First-principles data

formula	symmetry	system	theory	remark	result
short-circuited Mo(110)/HfO$_2$(001)/Mo(110) capacitor with a polar Pca2_1 film	-	8 cation planes thick, bcc Mo strained to fit the film, abrupt single-domain model, polarization counted from cubic fluorite, with 1/2 O removed for each outermost cation at its top interface, polarized toward the top interface	TASK on r²SCAN+rVV10 geometries	the same calculation in HSE06 missed its lab check	electron barrier (interface that the polarization points away from) 2.21 eV; electron barrier (interface that the polarization points toward) 1.32 eV; hole barrier (interface that the polarization points away from) 3.60 eV; hole barrier (interface that the polarization points toward) 4.49 eV
initially bare TiN(111), ending in Ti, then modified (N replaced by 3 Cl: 3.2 per nm²)	-	recoil ejection of Cl from the surface, 0.93 nm² slab at 0 K, outermost Cl launched along the outward normal, 3 bonds to substrate Ti	r²SCAN molecular dynamics	not checked against measurements	outward kinetic energy left to the Cl once it has escaped (estimated after a recoil of 5.047 eV) 0.21 eV; outward kinetic energy left to the Cl once it has escaped (estimated after a recoil of 6.866 eV) 2.04 eV
θ-Al$_2$O$_3$	C2/m	aluminum vacancy defect adjacent to a magnesium substitutional on aluminum, -1 charge state, S = 3/2, on a 4-fold coordinated Al site (mean Al–O distance 1.77 Å) and a 6-fold one (mean Al–O distance 1.93 Å), near-Cs symmetry	DD-PBE0 on HSE06 geometries	the ground state is unsure	net spin on all the Al atoms -0.05 electrons; net spin on all the Mg atoms 0.00 electrons; net spin on all the O atoms 3.05 electrons
ZrHfO$_4$	Pc	tungsten substitutional on hafnium adjacent to a lanthanum substitutional on zirconium, polar orthorhombic phase, Hf and Zr in alternate (001) planes, charge -2, spin 3/2, about C1 symmetry, nucleus: O with 1 Hf at 2.03 Å and 2 Zr at 2.04 to 2.15 Å, 2.85 Å from the atom with the most spin	PBEsol on HSE06 geometries	-	isotropic ¹⁷O hyperfine coupling a -9.77 MHz; axial ¹⁷O hyperfine coupling b (A∥ = a + 2b) -0.92 MHz; net spin on the atom (in its Voronoi cell) 0.042 electrons